Simulation summary

Calculations on the gas-phase reaction MoOF4 + SiH3OH → Mo(OSiH3)(OH)F4 (second reactant: a molecular model of a lone silanol, in its smallest model; surface modeled: silica) with transition-state theory with Eckart tunneling on ωB97M-V//ωB97X-D3(BJ) (ωB97X-V for some structures) (remark: not checked against measurements) yield a log10 rate constant (cm3 molecule-1 s-1, 100 °C, high-P limit) of -27.5, a log10 rate constant (cm3 molecule-1 s-1, 200 °C, high-P limit) of -24.9, a log10 rate constant (cm3 molecule-1 s-1, 300 °C, high-P limit) of -23.2 and a log10 rate constant (cm3 molecule-1 s-1, 400 °C, high-P limit) of -21.9.
Calculations on As diffusion along the Σ5 (210)[001] symmetric tilt grain boundary in fcc Cu with RPBE (remark: the same calculation in r2SCAN missed its lab check) yield a Q = E_f + Em along [001] (E_f = 0 if no defect must form) of 0.82 eV.
With harmonic transition-state theory on rev-vdW-DF2, we obtain for *AlI3 + *CoCl2 → *AlClI3 + *CoCl on the mixed Al/Co-terminated CoAl(110) surface (remark: this method missed its lab check on barriers; an adsorbate has partly split; close to its periodic image, so may depend on the cell's size; only an estimate, as no saddle converged) a lg(kf/s⁻¹) at 200 °C, site-normalised, unit coverages of 7.4, a lg(kf/s⁻¹) at 300 °C, site-normalised, unit coverages of 8.5 and a lg(kf/s⁻¹) at 400 °C, site-normalised, unit coverages of 9.2.
Calculations on the reaction RuCp2 → C10H9Ru* + H* (by C-H scission; RuCp2 = bis(cyclopentadienyl)ruthenium) at a full inhibitor layer of acetylacetone (enol) (bound by Hacac → C5H7O2* + ½ H2; 2.5 per nm²) on clean Ru(0001) surface (supercell area 1.57 nm², p_gas = 10 Pa) with transition-state theory on r2SCAN+rVV10 (remark: not checked against measurements; assumes that the H is carried off; the inhibitors move aside, over an unknown barrier; with estimated vibrations) yield a log10 of the net turnover frequency in s⁻¹ at 150 °C, neglecting competing reactions of -6.2, a log10 of the net turnover frequency in s⁻¹ at 250 °C, neglecting competing reactions of -5.1 and a log10 of the net turnover frequency in s⁻¹ at 350 °C, neglecting competing reactions of -4.3.
Calculations on CH3CH2CH(ads) → CH3CH2C(ads) + H(ads) on the Ir(111) surface with RPBE//rev-vdW-DF2 (remark: not checked against measurements) yield a surface reaction energy ΔE, each adsorbate in its own cell of -0.95 eV.
Calculations on AlHCp adsorbed on Al-terminated γ-TiAl(110) with r2SCAN+rVV10//rev-vdW-DF2 (remark: the same calculation in rev-vdW-DF2 missed its lab check; the slab's lower magnetic state isn't used) yield a formation energy w.r.t. Al(s) + CH4(g) + H2(g) of 5.22 eV.
Calculations on gaseous GeCl3(OSiMe3)⁻ (doublet, anion of: trichloro(trimethylsiloxy)germane) with ωB97X-D3(BJ) yield a minimum Ge–Cl distance between central atom and ligand of 2.233 Å, a longest Ge(center)–Cl(ligand) distance of 2.392 Å, a Ge–O distance of 1.779 Å, a smallest Cl–Ge–Cl valence angle of 101 °, a largest chlorine–germanium–chlorine bond angle of 150 ° and a smallest chlorine–germanium–oxygen angle of 96 °.
Calculations on the Σ3 (112)[1-10] symmetric tilt CSL boundary in CsCl-type NiAl with Al substituted by Ta (preferred segregation site, areal solute density 1/0.80 nm⁻²) with r2SCAN yield a shortest Ta-Ni distance from the solute of 2.47 Å, a shortest Ta-Al distance from the solute of 2.87 Å and a site volume of the Ta solute from Voronoi tessellation of 12.1 Å³.
With HSE06, we obtain for the point defect Mg_i in cassiterite (tin(IV) oxide) (ground-state configuration along the migration path) (remark: not checked against measurements) a lowest principal value of the elastic dipole tensor for q = +2, EF = E_VBM (positive = expansive) of 2.9 eV, an intermediate principal value of the elastic dipole tensor (positive = expansive) for charge state +2, Fermi level at the VBM of 8.6 eV and a largest eigenvalue of the defect force-dipole tensor at charge +2, with the Fermi level at the valence band edge (positive when the defect expands the lattice) of 16.0 eV.
Calculations on the dissociation of MoH4 into MoH3 and H in the gas phase with ωB97M-V//ωB97X-D3(BJ) (remark: not checked against measurements) yield a 0 K bond dissociation energy of 2.45 eV.
With r2SCAN, we obtain for an In atom (bonded to 6 O; to 5 O without the defect; 3.73 Å from the defect) at an O vacancy (charge 0; the missing O was bonded to 3 In; nearest metals In at 1.7 Å, In at 2.1 Å, In at 2.1 Å, In at 3.1 Å and In at 3.6 Å) in a-In–Ga–Zn–O with cation ratio In:Ga:Zn = 10:1:1 (remark: not checked against measurements; a learned potential made the glass; with the core hole its sign may differ) an initial-state In 1s core-level binding energy shift relative to the In average in the defect-free film of 0.08 eV and an In 1s binding energy shift in the initial-state approximation, relative to the same atom without the defect of 0.01 eV.
Calculations on gaseous Al(acac)2 (name: bis(acetylacetonato)aluminium) with r2SCAN-D4//ωB97X-D3(BJ) (remark: not checked against measurements) yield an ionization energy without geometry relaxation of 5.08 eV, an adiabatic ionisation potential (AIP) of 4.78 eV and a vertical electron affinity of 0.59 eV.
Calculations on CH3CH(CH3)NCHCH* on Si-terminated NiSi2(111) with optB88-vdW//rev-vdW-DF2 (remark: the same calculation in rev-vdW-DF2 missed its lab check) yield a formation energy relative to CH4(g), NH3(g) and H2(g) of 3.60 eV.
With r2SCAN+rVV10, we obtain for wurtzite GaN with Sc on 66.7% of the cation sites (stress-free, one quasi-random Sc32Ga16N48 cell) (remark: not checked against measurements) a piezoelectrically stiffened longitudinal sound velocity along the c axis of 7.29 km s⁻¹.
With r2SCAN+rVV10, we obtain for the point defect Sb_Mo in 2H-molybdenum(IV) selenide a r_min(Sb–Se), charge state q = -2 of 2.67 Å and an off-centre displacement of the Sb atom at charge -2 of 0.07 Å.
With DD-PBE0 on HSE06 geometries, we obtain for F on O's site next to N on O's site in bixbyite In2O3 (Ia-3) (charge +1, spin 1/2, about C1 symmetry, nucleus: In with 5 O at 2.09 to 2.21 Å and 1 N at 2.54 Å, 2.54 Å from the atom with the most spin) (remark: the sign means little, as η is near 1) a CQ(¹¹⁵In) of -122 MHz.
Calculations on Y,F-codoped polar orthorhombic Hf0.5Zr0.5O2 (Pca2₁) with Y on 6.25% of cation sites and F on 3.12% of anion sites (stress-free, one Hf15Zr15Y2O62F2 SQS, homogeneous ferroelectric reversal along the tetragonal-mediated path) with r2SCAN+rVV10 (remark: not checked against measurements) yield an activation barrier for ferroelectric switching of 60.8 meV per formula unit, a ΔE between final and initial polarization states, E_final − E_initial, with dopants kept on their original sites of 12.6 meV per formula unit and a ferroelectric polarization Ps along c, half of the total reversal 2P_s of 50.1 μC/cm².
With ωB97M-V/SMD//B3LYP-D4 with 12 explicit outer waters plus a DLPNO-CCSD(T) correction found without them, we obtain for the substitution equilibrium [Ga(H2O)6]³⁺ + I⁻ ⇄ [GaI(H2O)5]²⁺ + H2O in aqueous medium (remark: the same calculation in ωB97M-V/SMD missed its lab check; the method's mean absolute error on like measurements is 2.3 log units) a log10 K_assoc at T = 25 °C of -4.8.
Calculations on a free pair of neutral sodium and lutetium atoms (lowest state found, a positive value means Lu is the positive end of the dipole) with scalar-relativistic r2SCAN yield a dipole moment μ at an interatomic distance of 0.25 Å of -2.86 D, a dipole moment μ at an interatomic distance of 0.3 Å of 1.24 D, a dipole moment μ at an interatomic distance of 0.35 Å of 1.95 D, a dipole moment μ at an interatomic distance of 0.4 Å of 1.88 D, a dipole moment μ at an interatomic distance of 0.45 Å of 1.78 D and a dipole moment μ at an interatomic distance of 0.5 Å of 1.60 D.
Calculations on gas-phase negative ion formation via e⁻ + AsO2H → As(O)H⁻ + O with PBE0-D3(BJ)//ωB97X-D3(BJ) (remark: not checked against measurements) yield a thermochemical threshold at 0 K of 2.11 eV.
Calculations on the gas-phase dissociative electron attachment e⁻ + InMe2(OH2) → InMe(OH2) + CH3⁻ with ωB97M-V//ωB97X-D3(BJ) (remark: not checked against measurements) yield a thermochemical threshold at 0 K of 1.13 eV.
With optB88-vdW//r2SCAN+rVV10, we obtain for the reaction Si-H* + HfCp2Me2 → Si-Me* + HfH(C5H5)2Me (HfCp2Me2 = bis(cyclopentadienyl)dimethylhafnium) on Si(100)-2×1:H, with a single H on every dimer atom (supercell area of 1.18 nm²) (remark: r2SCAN+rVV10 missed its lab check on barriers) an activation energy Ea referenced to the adsorbed state of 1.12 eV and an apparent activation energy relative to the separated reactants of 0.41 eV.
Calculations on the point defect H_i in monoclinic zirconium(IV) oxide (P2_1/c) (charge 0, spin 1/2, about C1 symmetry, nucleus: Zr with 7 O at 2.08 to 2.26 Å, 3.24 Å from the atom with the most spin) with HSE06 (remark: this charge is never the stable one) yield a Voronoi atomic spin population ρ of 0.149 electrons, a s contribution to the site's PAW-sphere spin magnetisation of 0.008 electrons, a PAW-sphere p spin population of the atom of 0.001 electrons, a d contribution to the site's PAW-sphere spin magnetisation of 0.103 electrons and an atomic f spin population ρf (PAW sphere) of 0.001 electrons.
With r2SCAN with HSE06 band edges, we obtain for the point defect B_O in hafnium zirconate (P-1) (ordered alloy, 2i site coordinated by 1 Hf, 2 Zr and 1 O, mean distance 2.20 Å) (remark: the host's gap may be too narrow) a (3+/+) defect level above the top of the valence band of 3.56 eV, a (3+/+) defect level below the bottom of the conduction band of 1.82 eV, a (-/3-) defect level above the top of the valence band of 4.55 eV and a (-/3-) defect level below the bottom of the conduction band of 0.83 eV.